Q: What does PBEsol give for the titanium tantalum aluminum carbide TiTa₈AlC₆ in P6̄m2 (-1.2% (0001) biaxial strain)?
A: The (0001) out-of-plane strain is 0.784 %.

Q: What does PBEsol give for the indium vanadium selenide InVSe₄ in P2₁/c (FM)?
A: The heat of formation is -0.44 eV per atom.

Task: estimate the RPBE result for W3MoO12 in P4/mmm (remark: doubtful: it includes the strain energy of another functional's geometry).
Answer: heat of formation -1.94 eV per atom

Q: What does PBE+D3(BJ) give for Cd4SSeTe2 in Pm (remark: doubtful: it includes the strain energy of another functional's geometry)?
A: The heat of formation is -0.44 eV per atom.

Task: estimate the r2SCAN result for the Sr-Sc-Cu compound SrScCu₁₀ in P6/mmm (4 GPa).
Answer: D(E) averaged from about 0.4 eV below to about 0.4 eV above E_F 0.455 states/eV per atom

Task: estimate the HSE06@PBE result for Pb4SSe2Te in Pm.
Answer: calculated band gap E_g 0.34 eV

Q: What does MACE-MPA-0 (machine-learned potential) give for the barium zirconium germanide BaZrGe₂ in Pmn2₁ (under uniaxial strain of -2% in the [010] direction)?
A: The volume is 24.6 Å3/atom.

Q: What does HSE06 give for the barium manganese molybdenum oxide Ba₂MnMoO₆ in I4/mmm (remark: not the ground state; doubtful: the step to a band edge, which was taken from another method's bands, may not hold here)?
A: The calculated band gap E_g is 1.39 eV.

Task: estimate the GW (G₀W₀@PBE) result for Al4P3As in Amm2 (-1.2% uniaxial strain along [010]).
Answer: calculated band gap E_g 2.00 eV

Q: What does LAK give for silicon carbide in Pmma?
A: The D(E) averaged from about 0.2 eV below to about 0.2 eV above E_F is 0.179 states/eV per atom.

Q: What does PBEsol give for Ti₃SiO₈ in P2/m?
A: The directionally averaged hole effective mass (harmonic mean) is 2.004 m_e.

Q: What does rev-vdW-DF2 give for trigonal GST-147 (under uniaxial strain of +0.5% in the [0001] direction)?
A: The volume is 31.7 Å3/atom.